First-principles data

Sc3AlO6 (space group C2/m) by HSE06 → lattice constant a 9.150 angstrom, unit cell dimension b 5.341 angstrom, c lattice constant 5.090 angstrom
ZrCu2Si2 (space group Fmmm) by PBEsol (remark: doubtful: it relaxed to a cell whose proportions differ from the given one's by over 8%) → density of electronic states g(E) within roughly 0.4 eV on either side of the Fermi level 0.251 states/eV per atom
LaNiAs2(100) slab (space group P4/nmm), slab thickness = 5.9 Å by BLYP (remark: doubtful: it includes the strain energy of another functional's geometry) → surface energy 0.7 J/m^2
Co2AgAl (space group P-6m2), Zn substituting for Ag, 1 in 9 by PET-OMat-S (machine-learned potential) → ΔE_sub -0.9 eV
Mg2SeTe (space group R3m) by HSE12 → calculated smallest direct gap 2.860 eV
MgHg4SeTe4 (space group Imm2), (010) surface, 4.6 Å film by HSE06 → calculated smallest direct gap 1.768 eV
Sr3Mg2Au4Ga2 (space group P-3m1), neutral gallium-on-magnesium antisite, supercell of 33 atoms by HSE06 → density of electronic states g(E) within roughly 0.4 eV on either side of the Fermi level 0.458 states/eV per atom
BaMgAu2, slab cut parallel to the (11-20) plane, thickness: approx. 14 Å, indexing: ordered cell, substitution: Ag for outermost Au by PBEsol → average nearest-neighbor distance 2.892 angstrom, thickness excluding van der Waals radii 11.64 angstrom, substituent–host nearest-neighbor distance in the film 2.764 angstrom
L12 PdCu3, arsenic dopant on a copper site, 3.7% As-doped by r2SCAN+D3(BJ) → density of electronic states g(E) within roughly 0.4 eV on either side of the Fermi level 0.298 states/eV per atom
SrZnB2O5 (space group C2), neutral oxygen vacancy (site 3 of 3), pure-element reservoirs, 27-atom supercell by PBEsol → defect formation energy 5.1 eV
PtSeTe(010) slab (space group C2/m), slab thickness = 6.0 Å by mBEEF (remark: doubtful: it includes the strain energy of another functional's geometry) → surface energy 0.8 J/m^2
InNbO4 (space group Pnc2), neutral In-on-Nb antisite, 24-atom cell by PBEsol → net spin magnetization integrated over the cell 2 Bohr magnetons, largest single-site spin moment (m_max) 0.351 Bohr magnetons
Fe5Rh (space group C2/m), (100) surface, 4.3 Å film by PBEsol → surface energy 2.9 J/m^2
Mg3Zn2In (space group P4/mmm), (110) surface, 4.6 Å film by LDA (VWN) → calculated band-gap energy 0.0 eV
MnAg3S4(100) slab (space group I-42m), slab thickness = 14.0 Å by TASK → total magnetic moment per atom 0.3 μ_B/atom
Ag2TeI4 (space group I4/m), (100) surface, 4.0 Å film by WC (remark: doubtful: it includes the strain energy of another functional's geometry) → surface energy 0.2 J/m^2
D019 Ti3Sn(10-10) slab, slab thickness = 15.2 Å by rev-vdW-DF2 → WF 4.4 eV
Ti4Co7Ge6 (space group Im-3m), bismuth dopant on a germanium site, 1 out of 12 by MACE-MPA-0 (machine-learned potential) → ΔE_sub 2.0 eV
Ta2Te3 (space group P21/m) by HSE06 → calculated band-gap energy 0.0 eV
RbHgBr3 (space group C2/m) by MS0 (remark: doubtful: it includes the strain energy of another functional's geometry) → E_form -1.1 eV/atom
chalcopyrite CdSnAs2 by HSE06 → calculated largest eigenvalue gap in the neighborhood of the Fermi level 0.207 eV, calculated gap between the highest occupied and lowest unoccupied levels 0.207 eV; vs experiment: band gap 0.26 eV (chalcopyrite)
MgPt7 (space group Fm-3m), palladium dopant on a platinum site (next to 12 Pt), 1 out of 28 by PBEsol → density of electronic states g(E) within roughly 0.4 eV on either side of the Fermi level 1.018 states/eV per atom
SnPO3F (space group P21/c), nanosheet, number of layers: 2 by LDA → CBM depth below vacuum 3.3 eV
Tl2PtCl6(111) slab (space group Fm-3m), slab thickness = 5.6 Å by r²SCAN → CBM depth below vacuum 4.9 eV